First-principles data

Q: What does hybrid DFT (HSE06) give for Cd3Te2S in P3m1?
A: The magnetic moment is 0.0 μ_B/atom.

Q: What does DFT (r2SCAN) give for Ag3BO3 in R-3c?
A: The magnetic moment is 0.0 μ_B/atom.

Task: estimate the HSEsol result for ordered AlSb0.5P0.5 in I-42d.
Answer: magnetic moment 0.0 μ_B/atom

Q: What does r2SCAN+rVV10 give for Cd3(AsO4)2 in P21/c?
A: The magnetic moment is 0.0 μ_B/atom.

Q: What does r2SCAN+rVV10 give for K4Ti2(O2)2F8·H2O in C2/c?
A: The magnetic moment is 0.0 μ_B/atom.

Task: estimate the r2SCAN+U result for Cu2ZnB2O6 in P21/c.
Answer: magnetic moment 0.0 μ_B/atom

Task: estimate the r2SCAN+rVV10 result for Tb2Ti2O5S2 in I4/mmm (remark: 4f moments left out).
Answer: magnetic moment 0.0 μ_B/atom

Task: estimate the HSE06+D3 result for CdSnI4 in R-3m.
Answer: magnetic moment 0.0 μ_B/atom

Q: What does r2SCAN+rVV10 give for TaSbO4 in Pnna?
A: The magnetic moment is 0.0 μ_B/atom.

Q: What does r2SCAN+D4 give for Y2Te5 in Cmcm?
A: The magnetic moment is 0.0 μ_B/atom.

Task: estimate the DFT (r2SCAN) result for Ag2HgSnTeS3 in P1.
Answer: magnetic moment 0.0 μ_B/atom

Task: estimate the DFT (r2SCAN) result for Rb2Sc2In2O7 in P-31m.
Answer: magnetic moment 0.0 μ_B/atom

Task: estimate the r2SCAN+rVV10 result for Li2ZnSnTe4 in I-42m.
Answer: magnetic moment 0.0 μ_B/atom

Task: estimate the r2SCAN+U result for beta-chromium arsenate (remark: the magnetic order is undecided).
Answer: magnetic moment 0.5 μ_B/atom

Task: estimate the r2SCAN+rVV10 result for Nd2(CN2)NCl in Cmmm (remark: 4f moments left out).
Answer: magnetic moment 0.0 μ_B/atom

Q: What does DFT (r2SCAN) give for Ca3Au in Pnma?
A: The magnetic moment is 0.0 μ_B/atom.